Computed values

With HSE06, we obtain for near-interface oxygen vacancy in a-SiO2/a-InGaZnO4, structural model 2 (2.1 Å into the amorphous InGaZnO4 from interface 2, total charge +1, reaction: H in the O vacancy → the vacancy + H on a nearby anion) (remark: one path at one site in one model; an end point may not be fully relaxed; may include a change elsewhere in the stack; the path dips below its start; the reactants have a lower arrangement; the end differs between HSE06 and r2SCAN; not checked against measurements) a reaction energy (final less initial state) of -0.71 eV.
With r2SCAN + transition-state theory with a kT/h prefactor, we obtain for an O vacancy near the o-Hf0.5Zr0.5O2(100)/a-SiO2 interface (0.3 Å into the orthorhombic Hf0.5Zr0.5O2 from interface 1, total charge 0, reaction: the O vacancy + H2 → 2 H on its cations) (remark: one path at one site in one model; the bonds that change differ from those named; the reactants have a lower arrangement; not checked against measurements) a log10 of the zero-point-corrected forward rate per second (at 125 °C) of 2.1 and a log10 of the zero-point-corrected forward rate per second (at 400 °C) of 6.8.